DFT results

Formula & Symmetry & Case & Theory & Remark & Result \\
\hline
a-In-Ga-O (cation ratio In:Ga = 2:1) & - & In atom (neighbours O at 2.06, 2.10, 2.12 and 2.15 Å; H at 1.88 Å; nearest metal Ga at 3.18 Å; 1.88 Å from the defect) at interstitial H (charge -1; as H on metal; nearest metals In at 1.9 Å, In at 1.9 Å, In at 2.8 Å, In at 3.0 Å and In at 3.3 Å) & HSE06 on r2SCAN geometries & such values missed their lab check, which had only other elements; a learned potential made the glass; usually not the lowest form at this charge; includes a lasting rearrangement of the glass & ¹¹⁵In quadrupole coupling C_Q (eQV_zz/h) 199 MHz; η_Q 0.59 \\
splitting of SiCl₂SiCl₃* into SiCl₃* and SiCl₂* on the scandium/silicon-terminated (010) face of ScSi (c the shortest axis, b the longest) & - & - & harmonic transition-state theory on RPBE//rev-vdW-DF2 & a bond is so stretched that an adsorbate may be little more than its pieces; only an estimate, as no saddle converged; further bonds break past the saddle & log10(k_f/s⁻¹) at 200 °C 13.0; log10(k_f/s⁻¹) at 300 °C 13.1; log10(k_f/s⁻¹) at 400 °C 13.1 \\
2×1-reconstructed Si(001), otherwise H-terminated & - & reaction SiH2Cl* + H* → SiH2* + HCl(g) (elimination from an adsorbed fragment; the group's Cl leaves with the other site's H, and its Si atom bonds to that site) at neighbouring atoms of two dimers in one row (Si-SiH2Cl and Si-H), 2.36 nm² simulation cell & transition-state theory on HSE06-D3(BJ)//r2SCAN+rVV10 & not checked against measurements & log10 k (s⁻¹) for barrier crossing from the initial state of the path, 400 °C -8.0; log10 k (s⁻¹) for barrier crossing from the initial state of the path, 600 °C -3.1; log10 k (s⁻¹) for barrier crossing from the initial state of the path, 800 °C 0.0; log10 k (s⁻¹) for barrier crossing from the initial state of the path, 1000 °C 2.1 \\
hydroxylated rutile SnO2(110), with 4.7 terminal OH and 4.7 bridging OH per nm² & - & reaction O-InMe2* + H2O → O-InMe(OH)* + CH4 (co-reactant's ligand exchange; following O-H* + InMe3 → O-InMe2* + CH4; the grafted In is bonded to one O and one OH of the surface), 1.29 nm² cell & ωB97M-V//r2SCAN+rVV10 & r2SCAN+rVV10 missed its lab check on barriers; a lower path may exist; sensitive to the slab's thickness & forward reaction barrier from the adsorbed state 1.22 eV; transition-state energy relative to the separated reactants 0.53 eV; reverse activation energy from the adsorbed products 1.61 eV \\
C₂H₆ adsorbed on 4H-SiC(0001) with monolayer H termination of the top Si atoms & - & undissociated, 1.02 molecules/nm² & rev-vdW-DF2//r2SCAN+rVV10 & not checked against measurements & E_ad (negative values indicate attraction to the surface) -0.15 eV \\
the aqueous cleavage of the Ge-Ge bond of GeH(GeH3)(OH)-GeH3 (a cluster model of germanium) by water & - & 3 further explicit waters, in pure water, direct path with no adduct & r2SCAN-D4/SMD//B3LYP-D4 & this method missed its lab check; the change with temperature is unreliable; ωB97M-V's barriers for Ge and SiGe are far above those from measured etch rates & per-bond log10 TST rate (rate in s⁻¹) in water alone at T = 80 °C -8.6; per-bond log10 TST rate (rate in s⁻¹) in water alone at T = 160 °C -6.0 \\
elementary step SiClF₃* + * → SiF₃* + Cl* on CoSi₂(111) with Si termination & - & - & harmonic transition-state theory on r2SCAN+rVV10//rev-vdW-DF2 & the same calculation in rev-vdW-DF2 missed its lab check on barriers & log10(k_f/s⁻¹) at 200 °C 2.7; log10(k_f/s⁻¹) at 300 °C 4.4; log10(k_f/s⁻¹) at 400 °C 5.5; log10 of the reverse rate coefficient in s⁻¹ per surface site at 300 °C, for unit coverages of the reacting species -3.5; log10 of the reactive uptake coefficient per gas-surface collision at T = 300 °C -9.1 \\
clean Co(0001) surface & - & As atom (bonded to 3 Co of the surface) of reacted AsH3 (split into As (on Co) and 3 × H (on Co)), surface coverage 1.19 nm⁻² & r2SCAN ΔSCF on r2SCAN+rVV10 geometries & not checked against measurements; other products may be lower & As 3d5/2 binding energy shift relative to As bonded to 3 H in gas-phase AsH₃, with the work function of the adsorbate-free surface added -3.95 eV; initial-state contribution to ΔCEBE(As 3d5/2) w.r.t. As bonded to 3 H in an isolated AsH₃ molecule, with the work function φ of the adsorbate-free slab added 0.61 eV; screening contribution ΔE_scr to the As 3d5/2 XPS shift from As with 3 H nearest neighbours in AsH₃ vapour, after adding the surface's pre-adsorption work function -4.56 eV \\
bare TiN(100) & - & reaction MoCl5 → MoCl4* + Cl* at a full inhibitor layer of bis(dimethylamino)dimethylsilane (bound by SiMe2(NMe2)2 → SiC4H12N* + C2H6N*; 1.1 per nm²), less one molecule per cell,, 1.78 nm² cell, gas at 10 Pa & transition-state theory on optB88-vdW//r2SCAN+rVV10 & not checked against measurements; with estimated vibrations & Arrhenius E_a of the reaction from the adsorbed state at 400 °C 0.81 eV; log k (base 10, k in s⁻¹) for the surface reaction from the adsorbed state at 400 °C 7.2; log10 of the reverse rate constant in s⁻¹ at 400 °C 4.7; base-10 logarithm of the per-site forward rate in s⁻¹ at 400 °C, assuming no reverse reaction 4.1 \\
wurtzite GaN with Ca on 16.7% of the cation sites and Si on 16.7% of the cation sites & - & (0001) film at -2% biaxial strain, one quasi-random Ga32Ca8Si8N48 cell & PBEsol & not checked against measurements & √(C_33^D/ρ) 7.64 km s⁻¹ \\
dissociation of adsorbed CH₃OH into adsorbed CH₂OH and H on Ru(0001) at an EtCp precoverage of 1.3 nm⁻² & - & periodic surface cell of 1.59 square nanometres & r2SCAN+rVV10//rev-vdW-DF2 & the same calculation in rev-vdW-DF2 missed its lab check on clean surfaces' barriers & reaction barrier measured from the adsorbed reactant 0.74 eV; reverse E_a relative to isolated adsorbed products 1.12 eV \\
Ta & Im-3m & interstitial H, under 1 bar of H2, if no compound forms & r2SCAN+rVV10 on rescaled r2SCAN geometries & beyond the dilute limit, so only a formal value & log₁₀ solubility of H (H/host atomic ratio) at 100 °C 3.5; log₁₀ solubility of H (H/host atomic ratio) at 400 °C 0.7; log₁₀ solubility of H (H/host atomic ratio) at 800 °C -0.6 \\
CHCHCCHCH* dissociation to CHCHCCHC* + H* at the (111) surface of nickel & - & - & harmonic transition-state theory on rev-vdW-DF2 & this method missed its lab check on barriers & log10(k_f/s⁻¹) at 200 °C 6.6; log10(k_f/s⁻¹) at 300 °C 7.8; log10(k_f/s⁻¹) at 400 °C 8.6; log10 of the reverse rate coefficient in s⁻¹ per surface site at 300 °C, for unit coverages of the reacting species 8.0 \\
reactant complex of the gas-phase abstraction Ru(dmbd)(CO)3 + H → Ru(CH3C(CH2)C(CH2)CH2)(CO)3 + H2 & - & doublet; dmbd: 2,3-dimethylbutadiene & ωB97M-V//ωB97X-D3(BJ) & not checked against measurements & enthalpy minus the summed enthalpies of the isolated reactants, all at 298 K -77.6 kJ/mol \\
(100)-oriented Si₀.₅Ge₀.₅ in the 2×1 dimer reconstruction with one chemisorbed H at every dimer atom & - & Br atom (bonded to Hf; one of 4 alike) of intact adsorbed HfBr4, surface coverage 0.82 nm⁻² & PBEsol ΔSCF on r2SCAN+rVV10 geometries & not checked against measurements; one random arrangement of the alloy & ΔBE(Br 3d5/2) vs. Br bonded to Hf in HfBr₄(g) -1.81 eV \\
amorphous In-Ga oxide (In:Ga = 1:5) & - & O atom (bonded to 3 Ga; 2.44 Å from the defect) at an O vacancy holding one H (charge +1; as H on metal; the missing O was bonded to 3 Ga; nearest metals Ga at 2.0 Å, Ga at 2.2 Å, Ga at 2.7 Å, Ga at 3.0 Å and Ga at 3.3 Å) & r2SCAN & such values missed their lab check; a learned potential made the glass; includes a lasting rearrangement of the glass & C_Q (e²qQ/h) of ¹⁷O 5.37 MHz; η_Q 0.55 \\
a-In–Ga–Zn–O with cation ratio In:Ga:Zn = 5:1:6 & - & Zn atom (bonded to 4 O; to 5 O without the defect; 3.66 Å from the defect) at an O vacancy holding two H (charge +2; as one H on metal and a hydroxyl; the missing O was bonded to 1 In and 3 Zn; nearest metals Zn at 1.8 Å, In at 2.0 Å, Zn at 2.4 Å, Zn at 2.4 Å and In at 3.6 Å) & HSE06 on r2SCAN geometries & such values missed their lab check; a learned potential made the glass; includes a lasting rearrangement of the glass & ⁶⁷Zn NMR quadrupolar coupling parameter C_Q -18.3 MHz \\
the reaction Al(Me-amd)(C2H5)* → Al(Me-amd)* + C2H5* on Al-terminated RuAl(100) & - & Me-amd: N,N'-dimethylacetamidinate & harmonic transition-state theory on r2SCAN+rVV10//rev-vdW-DF2 & the same calculation in rev-vdW-DF2 missed its lab check on barriers & log10(k_f/s⁻¹) at 200 °C 2.2; log10(k_f/s⁻¹) at 300 °C 4.2; log10(k_f/s⁻¹) at 400 °C 5.6; log10 of the reverse rate coefficient in s⁻¹ per surface site at 300 °C, for unit coverages of the reacting species 8.1 \\
gaseous AsH2(NMe2) & - & name: (dimethylamino)arsine & binary-encounter-Bethe (BEB) theory on Hartree-Fock orbitals with an ωB97M-V threshold & not checked against measurements & electron-impact total ionization cross section (TICS) at 70 eV 12.4 Å²; electron-impact total ionization cross section (TICS) at 100 eV 11.9 Å²; electron-impact total ionization cross section (TICS) at 200 eV 9.26 Å²; electron-impact total ionization cross section (TICS) at 500 eV 5.33 Å²; electron-impact total ionization cross section (TICS) at 1000 eV 3.21 Å² \\
rhodium aluminide (RhAl) & Pm3̄m & free-standing (100) slab, 1.94 nm thick,, 13 atomic layers thick, Al-terminated top and bottom, current in the [010] direction at 300 K & r2SCAN & not checked against measurements; magnetic here, unlike the bulk, perhaps spuriously & ballistic conductance per unit width at E − E_F = -0.2 eV 12.6 G₀/nm; ballistic conductance per unit width at E − E_F = -0.1 eV 13.4 G₀/nm; ballistic conductance per unit width at E − E_F = +0.1 eV 15.0 G₀/nm; ballistic conductance per unit width at E − E_F = +0.2 eV 16.2 G₀/nm \\
isolated neutral P–Zr atom pair & - & CM-frame energies, classical scattering off the repulsive wall of the lowest electronic state found & scalar-relativistic ωB97M-V & not checked against measurements & cross section for momentum transfer at an energy of 100 eV 3.90 Å²; cross section for momentum transfer at an energy of 300 eV 2.34 Å²; cross section for momentum transfer at an energy of 1000 eV 1.12 Å²; cross section for momentum transfer at an energy of 3000 eV 0.535 Å² \\
OH-covered Ni/Si-terminated NiSi(111) & - & periodic surface cell of 1.16 square nanometres & optB88-vdW//rev-vdW-DF2 & not checked against measurements; the surface itself rearranges; may be far too high, as forms that rebuild the surface were set aside & mean formation energy per adsorbate at 13.8 per nm², against H₂O(g) and H₂(g) -0.99 eV; mean formation energy per adsorbate at 14.7 per nm², against H₂O(g) and H₂(g) -0.95 eV \\
a-InGaZnO₄ with OH coverage of 6.9 nm⁻² & - & surface Zn atom (bonded to 4 O; 2.5 Å below the adsorbate-free surface's top heavy atom) beside intact adsorbed SiMe2(NMe2)2, surface coverage 0.86 nm⁻² & HSE06 ΔSCF on r2SCAN+rVV10 geometries & its lab check passed, but had no case like this; one small patch, and a learned potential made the glass; the surface is metastable, as it has a lower form; its calibration, in a metal, may not carry over; a bond of the surface opens & Zn 2p3/2 XPS binding energy referred to the vacuum level of the surface before adsorption and calibrated to a single measured peak 1025.93 eV \\
Hf₀.₅Zr₀.₅O₂, tetragonal, S.G. P42/nmc, cation sites 3.12% Mg and 3.12% W & - & no applied stress, one SQS realization with cell contents Hf₁₅Zr₁₅MgWO₆₄ & PBEsol & not checked against measurements; the atoms moved further after the cell was relaxed, which leaves some stress & min(a_pc, b_pc, c_pc) 5.054 angstrom; intermediate edge length of the pseudocubic cell 5.057 angstrom; longest pseudocubic lattice constant 5.184 angstrom \\